Computed values

S-doped a-Ti₀.₅₀Si₀.₅₀/Si contact (wide sample 9, dopant on Si site 1 in the film, next to 2 Ti + 2 Si)
functional: DFT-r2SCAN
dopant-induced volume change ΔV: -1.23 Å³
residual ΔE after dopant removal: 0.0019 eV
magnitude of the residual volume change ΔV_res after dopant removal: 0.95 Å³

Σ3 (111) twin boundary in rhodium with phosphorus replacing one host atom at the spacious site and sulfur replacing one at the crowded site per 2 boundary unit cells
functional: r2SCAN (CP2K, on a learned potential's structure, mesh ang: 28, transmission mesh ang: 130)
specific grain boundary resistance: 1.114 fΩ m²

S for Ge in the film (site 3, with 4 Ti and 3 Si as neighbours) at a contact of amorphous Ti0.50(Si,Ge)0.50 on Si0.5Ge0.5, wide sample 3
functional: r2SCAN (our DFT code, unrelaxed)
segregation energy with respect to a bulk site: -1.49 eV
electron barrier height shift: -0.02 eV

B migration along the Si⁰-Si³⁺-O path at a rough Si(001)/SiO₂ interface (entry 34, Si-Si bond length 2.35 Å, Si-O-Si angle 145°)
functional: DFT-HSE06
reaction energy ΔE for the diffusion step: 0.270 eV

P-doped a-Ti₀.₅₀(Si,Ge)0.50/Si₀.₅Ge₀.₅ contact sample 2 (dopant on Si site 1, plane 3, coordination: 2 Ge + 2 Si)
functional: HSE06 with spin–orbit coupling
segregation energy with respect to a bulk site: -0.77 eV
electron barrier height shift: -0.367 eV

the insertion of BF into H3C-GeH3
functional: CCSD(T) at the basis limit
insertion barrier height: 165.91 kJ/mol
ΔE of reaction: -203.47 kJ/mol
singlet-to-triplet excitation energy of the inserting species: 352.78 kJ/mol

O diffusion at the SiO₂/Si(001) interface via the CH₂–Si⁴⁺–CH₂ path with both CH₂ groups replacing O (model A, around 10, ∠Si–O–Si = 134° and 118°, ε = +7.0%)
functional: DFT-HSE06
reaction energy ΔE for the diffusion step: -0.400 eV
E_mig: 4.31 eV

P substituting for Si in plane 2 (site 2, 4 Si neighbors) at the a-Ni₀.₅₀Si₀.₅₀/Si interface, sample 2
functional: r2SCAN (VASP, unrelaxed, k points: 4)
segregation energy with respect to a bulk site: -0.61 eV
electron barrier height shift: -0.480 eV

Ru (213̄0) grain boundary
functional: r2SCAN (our DFT code, on a learned potential's structure, mesh ang: 32)
grain boundary excess energy: 1.95 J m-2

hydrogen diffusion via Si⁰–Si²⁺–O in Si(001)/SiO₂ interface model A (entry 20, d(Si–Si) = 2.36 Å, ∠Si–O–Si = 139°) with charge q = +1
functional: HSE06 (VASP, on relaxed structures, arrangements: 3, force limit: 0.025, test path: True)
E_mig: 1.67 eV

Ga-doped a-Ti₀.₃₃(Si,Ge)0.67/Si₀.₅Ge₀.₅ contact sample 4 (dopant on Si site 1, plane 5, coordination: 1 Ge + 3 Si)
functional: r2SCAN (VASP, unrelaxed, k points: 4)
segregation energy with respect to a bulk site: -0.2 eV
electron barrier height shift: 0.877 eV

Sn substituting for Si in plane 3 (site 3, 4 Si neighbors) at the a-Mo₀.₃₃Si₀.₆₇/Si interface, sample 2
functional: DFT-r2SCAN
dopant-induced volume change ΔV: 7.92 Å³
residual ΔE after dopant removal: -0.019 eV
magnitude of the residual volume change ΔV_res after dopant removal: 1.7 Å³